Calculated properties

Within r2SCAN+rVV10, C/O co-substituted wurtzite-type AlN with anion fractions x_C = 2.08% and x_O = 2.08% (Al48CN46O cell at zero stress, most favorable ferroelectric switching path found without constraints in 48 formula units) (remark: not checked against measurements) is found to have a switching barrier E_b of 79.7 meV per formula unit.
the polar orthorhombic Pca21 phase of HfO2 in which yttrium replaces 12.5% of the cations, filling consecutive cation planes normal to c one at a time, and 3.12% of the oxygen atoms are removed for charge balance (Hf28Y4O62 cell at zero stress, coherent polarization reversal in which polar layers become spacers and vice versa) was studied in DFT (LDA) (remark: not checked against measurements; a more distorted form of the stress-free polar phase is lower), where its switching barrier E_b equals 34.7 meV per formula unit, its energy difference between the reversed and initial states at fixed dopant positions equals 26.0 meV per formula unit and its spontaneous polarisation along c, taken as half the switched charge equals 44.5 μC/cm².
polar orthorhombic ZrO2 (space group 29) with a cation-site Ce fraction of 12.5% (Zr28Ce4O64 SQS (one configuration), (111) film strained biaxially by +2%, collective polarization reversal, anions crossing the cation planes, Pbcm-mediated) was studied in DFT-PBEsol (remark: not checked against measurements), where its switching barrier E_b equals 148.2 meV per formula unit, its energy difference between the reversed and initial states at fixed dopant positions equals -6.2 meV per formula unit and its spontaneous polarisation along c, taken as half the switched charge equals 75.1 μC/cm².
Within HSE06 on r2SCAN+rVV10 geometries, polar orthorhombic (Pca21) HfO2 with Sc on 6.25% of the cation sites and compensating vacancies on 1.56% of the O sites ((111) layer under equibiaxial strain of +2%, one Hf30Sc2O63 special quasi-random cell, domain-wall-free polarization reversal through the tetragonal phase) (remark: not checked against measurements) is found to have a switching barrier E_b of 54.2 meV per formula unit.
polar orthorhombic (Pca21) Hf0.25Zr0.75O2 with Sc on 6.25% of the cation sites and compensating vacancies on 1.56% of the O sites (stress-free, one quasi-random Zr23Hf7Sc2O63 cell, lowest unconstrained path found for polarization reversal in 32 formula units) was studied in DFT-PBEsol (remark: not checked against measurements; its saddle is one of uniform reversal), where its switching barrier E_b equals 31.8 meV per formula unit.
Sr-doped, O-deficient Pca2_1 ZrO2 with Sr on 3.12% of cation sites and O vacancies on 1.56% (charge-compensating) plus 3.12% (uncompensated) of the O sites (no applied stress, one quasirandom Zr31SrO61 supercell, single-domain homogeneous reversal, Pbcm-mediated, O crossing from one side of the cation planes to the other) was studied in DFT-PBEsol (remark: not checked against measurements), where its switching barrier E_b equals 125.2 meV per formula unit, its energy difference between the reversed and initial states at fixed dopant positions equals 10.7 meV per formula unit and its spontaneous polarisation along c, taken as half the switched charge equals 64.3 μC/cm².
Within DFT (LDA), polar orthorhombic (Pca21) Hf0.5Zr0.5O2 with Zn on 3.12% of the cation sites and compensating vacancies on 1.56% of the O sites ((001) film at -2% biaxial strain, one quasi-random Zr16Hf15ZnO63 cell, lowest unconstrained path found for polarization reversal in 32 formula units) (remark: not checked against measurements; the path passes a structure below both polar states) is found to have a switching barrier E_b of 29.0 meV per formula unit.
Within DFT (LDA), polar orthorhombic (Pca21) Hf0.5Zr0.5O2 with Sc on 3.12% of the cation sites and F on 1.56% of the anion sites (stress-free, one quasi-random Zr16Hf15ScO63F cell, uniform polarization reversal through the tetragonal structure) (remark: not checked against measurements) is found to have a switching barrier E_b of 57.8 meV per formula unit, an energy difference between the reversed and initial states at fixed dopant positions of 4.5 meV per formula unit and a spontaneous polarisation along c, taken as half the switched charge of 55.2 μC/cm².
Within DFT (LDA), polar orthorhombic (Pca21) HfO2 with Y on 6.25% of the cation sites and compensating vacancies on 1.56% of the O sites (Hf30Y2O63 SQS (one configuration), (111) film strained biaxially by +3%, collective polarization reversal, anions crossing the cation planes, Pbcm-mediated) (remark: not checked against measurements) is found to have a switching barrier E_b of 182.3 meV per formula unit, an energy difference between the reversed and initial states at fixed dopant positions of -5.5 meV per formula unit and a spontaneous polarisation along c, taken as half the switched charge of 72.8 μC/cm².
Within DFT (LDA), wurtzite AlN with 16.7% Mg and 16.7% Si on the cation sublattice ((0001) film with ε_xx = ε_yy = 0% in the film plane, one Al32Mg8Si8N48 SQS supercell, all dipoles reversed together via the layered hexagonal structure) (remark: not checked against measurements) is found to have a switching barrier E_b of 400.7 meV per formula unit, an energy difference between the reversed and initial states at fixed dopant positions of 0.6 meV per formula unit and a spontaneous polarisation along c, taken as half the switched charge of 135.5 μC/cm².
Within DFT (LDA), polar orthorhombic ZrO2 (space group 29) with a cation-site Sn fraction of 6.25% ((001) epitaxial film, biaxial strain of +2%, alloy modelled by one Zr30Sn2O64 SQS, spatially uniform switching where the spacer layers turn polar and the polar layers turn into spacers) (remark: not checked against measurements) is found to have a switching barrier E_b of 18.2 meV per formula unit, an energy difference between the reversed and initial states at fixed dopant positions of 0.0 meV per formula unit and a spontaneous polarisation along c, taken as half the switched charge of 46.9 μC/cm².
wurtzite AlN with Zn on 4.17% of the cation sites and O on 4.17% of the anion sites (stress-free, one quasi-random Al46Zn2N46O2 cell, lowest unconstrained path found for polarization reversal in 48 formula units) was studied in DFT-PBEsol (remark: not checked against measurements), where its switching barrier E_b equals 88.2 meV per formula unit.
wurtzite GaN with 4.17% Be and 4.17% Hf on the cation sublattice (cell relaxed to zero stress, single Ga44Be2Hf2N48 SQS, all units switched together via the layered hexagonal phase) was studied in r2SCAN+rVV10 (remark: not checked against measurements), where its switching barrier E_b equals 431.5 meV per formula unit, its energy difference between the reversed and initial states at fixed dopant positions equals -1.2 meV per formula unit and its spontaneous polarisation along c, taken as half the switched charge equals 133.1 μC/cm².
polar orthorhombic (Pca21) HfO2 with Sr on 6.25% of the cation sites and compensating vacancies on 3.12% of the O sites ((001) epitaxial film, biaxial strain of -2%, alloy modelled by one Hf30Sr2O62 SQS, spatially uniform switching where the spacer layers turn polar and the polar layers turn into spacers) was studied in HSE06 on r2SCAN+rVV10 geometries (remark: not checked against measurements), where its switching barrier E_b equals 77.2 meV per formula unit.
wurtzite AlN with Mg on 8.33% of the cation sites and Si on 8.33% of the cation sites ((0001) film at -3% biaxial strain, one quasi-random Al40Mg4Si4N48 cell, uniform polarization reversal through the layered hexagonal structure) was studied in DFT (LDA) (remark: not checked against measurements), where its switching barrier E_b equals 644.5 meV per formula unit, its energy difference between the reversed and initial states at fixed dopant positions equals 1.9 meV per formula unit and its spontaneous polarisation along c, taken as half the switched charge equals 151.8 μC/cm².
wurtzite GaN with 16.7% Ca and 16.7% Hf on the cation sublattice ((0001) film with ε_xx = ε_yy = +2% in the film plane, one Ga32Ca8Hf8N48 SQS supercell, all dipoles reversed together via the layered hexagonal structure) was studied in r2SCAN+rVV10 (remark: not checked against measurements), where its switching barrier E_b equals 249.9 meV per formula unit, its energy difference between the reversed and initial states at fixed dopant positions equals -2.4 meV per formula unit and its spontaneous polarisation along c, taken as half the switched charge equals 104.1 μC/cm².
Within DFT-PBEsol, polar orthorhombic (Pca21) ZrO2 with S on 3.12% of the anion sites (stress-free, Zr32O62S2 cell, uniform polarization reversal through the tetragonal structure) (remark: not checked against measurements; the tetragonal structure is distorted) is found to have a switching barrier E_b of 77.2 meV per formula unit, an energy difference between the reversed and initial states at fixed dopant positions of 0.0 meV per formula unit and a spontaneous polarisation along c, taken as half the switched charge of 60.8 μC/cm².
Within DFT (LDA), AlN (wurtzite), Zr content 6.25% of cation sites, compensating cation vacancies 2.08% of cation sites ((0001) film under -2% biaxial strain, one quasirandom Al44Zr3N48 supercell, lowest of the unconstrained polarization-reversal paths found, 48 f.u. reversed) (remark: not checked against measurements) is found to have a switching barrier E_b of 81.9 meV per formula unit.
wurtzite AlN with Si on 2.08% of the cation sites and C on 2.08% of the anion sites (stress-free, one quasi-random Al47SiCN47 cell, lowest unconstrained path found for polarization reversal in 48 formula units) was studied in HSE06 on r2SCAN+rVV10 geometries (remark: not checked against measurements), where its switching barrier E_b equals 87.2 meV per formula unit.
Within r2SCAN+rVV10, polar orthorhombic (Pca21) HfO2 with S on 1.56% of the anion sites (stress-free, Hf32O63S cell, uniform polarization reversal with the polar and spacer layers swapping roles) (remark: not checked against measurements) is found to have a switching barrier E_b of 84.2 meV per formula unit, an energy difference between the reversed and initial states at fixed dopant positions of 23.6 meV per formula unit and a spontaneous polarisation along c, taken as half the switched charge of 53.5 μC/cm².
polar orthorhombic (Pca21) Hf0.5Zr0.5O2 with Lu on 6.25% of the cation sites and compensating vacancies on 1.56% of the O sites ((001) film under +2% biaxial strain, one quasirandom Hf15Zr15Lu2O63 supercell, lowest of the unconstrained polarization-reversal paths found, 32 f.u. reversed) was studied in HSE06 on r2SCAN+rVV10 geometries (remark: not checked against measurements; the path passes a structure below both polar states), where its switching barrier E_b equals 4.5 meV per formula unit.
Within DFT (r2SCAN), Zn-substituted wurtzite BeO (4.17% cation-site substitution) (cell relaxed to zero stress, single Be46Zn2O48 SQS, all units switched together via the layered hexagonal phase) (remark: not checked against measurements) is found to have a switching barrier E_b of 264.7 meV per formula unit and an energy difference between the reversed and initial states at fixed dopant positions of 0.0 meV per formula unit.
Within HSE06 on r2SCAN+rVV10 geometries, cation-codoped polar orthorhombic HfO2 containing Sr (3.12% of cation sites) and Nb (6.25% of cation sites) (all stresses relaxed to zero, one SQS model Hf29Nb2SrO64, homogeneous (not domain-wall) switching with polar and spacer layers swapped) (remark: not checked against measurements; may be too low, as this method's own top may lie elsewhere; another path to the same state is lower) is found to have a switching barrier E_b of 34.0 meV per formula unit.
polar orthorhombic (Pca21) Hf0.75Zr0.25O2 with Mg on 6.25% of the cation sites and compensating vacancies on 3.12% of the O sites (all stresses relaxed to zero, one SQS model Hf23Zr7Mg2O62, homogeneous (not domain-wall) switching with polar and spacer layers swapped) was studied in DFT (LDA) (remark: not checked against measurements), where its switching barrier E_b equals 55.3 meV per formula unit, its energy difference between the reversed and initial states at fixed dopant positions equals 42.1 meV per formula unit and its spontaneous polarisation along c, taken as half the switched charge equals 48.1 μC/cm².
polar orthorhombic (Pca21) HfO2 with Ba on 6.25% of the cation sites and Mo on 6.25% of the cation sites (stress-free, one quasi-random Hf28Ba2Mo2O64 cell, uniform polarization reversal through the tetragonal structure) was studied in DFT (LDA) (remark: not checked against measurements; the tetragonal structure is distorted), where its switching barrier E_b equals 22.3 meV per formula unit, its energy difference between the reversed and initial states at fixed dopant positions equals -14.2 meV per formula unit and its spontaneous polarisation along c, taken as half the switched charge equals 52.9 μC/cm².
Within DFT-PBEsol, polar orthorhombic (Pca21) ZrO2 with Al on 12.5% of the cation sites and compensating vacancies on 3.12% of the O sites, with the dopants clustered on neighbouring sites (stress-free, Zr28Al4O62 cell, uniform polarization reversal with oxygen crossing the cation planes, through Pbcm) (remark: not checked against measurements) is found to have a switching barrier E_b of 133.2 meV per formula unit, an energy difference between the reversed and initial states at fixed dopant positions of 7.8 meV per formula unit and a spontaneous polarisation along c, taken as half the switched charge of 80.4 μC/cm².
polar orthorhombic (Pca21) HfO2 with Tm on 6.25% of the cation sites and compensating vacancies on 1.56% of the O sites (all stresses relaxed to zero, one SQS model Hf30Tm2O63, homogeneous (not domain-wall) switching with polar and spacer layers swapped) was studied in DFT-PBEsol (remark: not checked against measurements; another path to the same state is lower), where its switching barrier E_b equals 94.8 meV per formula unit.
wurtzite GaN with Gd on 33.3% of the cation sites ((0001) film at 0% biaxial strain, one quasi-random Ga32Gd16N48 cell, lowest unconstrained path found for polarization reversal in 48 formula units) was studied in DFT-PBEsol (remark: not checked against measurements), where its switching barrier E_b equals 47.8 meV per formula unit.
Within DFT (LDA), wurtzite AlN with 8.33% Zn and 8.33% Zr on the cation sublattice ((0001) film with ε_xx = ε_yy = -2% in the film plane, one Al40Zn4Zr4N48 SQS supercell, all dipoles reversed together via the layered hexagonal structure) (remark: not checked against measurements) is found to have a switching barrier E_b of 481.2 meV per formula unit, an energy difference between the reversed and initial states at fixed dopant positions of 3.3 meV per formula unit and a spontaneous polarisation along c, taken as half the switched charge of 137.2 μC/cm².
wurtzite AlN with 16.7% Zn and 16.7% Hf on the cation sublattice ((0001) film with ε_xx = ε_yy = -1% in the film plane, one Al32Zn8Hf8N48 SQS supercell, all dipoles reversed together via the layered hexagonal structure) was studied in DFT (LDA) (remark: not checked against measurements), where its switching barrier E_b equals 358.5 meV per formula unit, its energy difference between the reversed and initial states at fixed dopant positions equals -8.4 meV per formula unit and its spontaneous polarisation along c, taken as half the switched charge equals 127.3 μC/cm².
Within DFT (LDA), polar orthorhombic (Pca21) Hf0.5Zr0.5O2 with Ba on 3.12% of the cation sites and compensating vacancies on 1.56% of the O sites ((001) film under +1% biaxial strain, one quasirandom Zr16Hf15BaO63 supercell, lowest of the unconstrained polarization-reversal paths found, 32 f.u. reversed) (remark: not checked against measurements; the path passes a structure below both polar states) is found to have a switching barrier E_b of 30.0 meV per formula unit.
Within HSE06 on r2SCAN+rVV10 geometries, polar orthorhombic (Pca21) HfO2 with Gd on 12.5% of the cation sites and compensating vacancies on 3.12% of the O sites ((001) film under 0% biaxial strain, one quasirandom Hf28Gd4O62 supercell, lowest of the unconstrained polarization-reversal paths found, 32 f.u. reversed) (remark: not checked against measurements; the saddle is unconfirmed) is found to have a switching barrier E_b of 39.3 meV per formula unit.